First-principles data

When a surface Ru atom (bonded to 6 Al and 4 Ru, and to Cl of the adsorbate; level with the adsorbate-free surface's top heavy atom; one of 4 alike) beside reacted SiMeCl3 (split into CH3Si (on Al and Ru) and 3 × Cl (on Al and Ru)) on bare, unpassivated (110) RuAl (adsorbed at an areal density of 1.00/nm²) is calculated with PBEsol ΔSCF on r²SCAN+rVV10 geometries (remark: its lab check passed, but had no case like this; other products may be lower), the ΔBE(Ru 3d5/2) vs. the substrate peak is -0.08 eV.